{"compound": "dissociative electron capture by MnI to give Mn + I⁻ in the gas phase", "method": "r2SCAN-D4//ωB97X-D3(BJ)", "remark": "not checked against measurements", "0 K thermochemical threshold energy [eV]": -0.20}
{"compound": "the gas-phase dissociative electron attachment e⁻ + SnMe → Sn + CH3⁻", "method": "CCSD(T)//ωB97X-D3(BJ)", "remark": "not checked against measurements; an atom's spin-orbit lowering may be too small", "0 K thermochemical threshold energy [eV]": 2.16}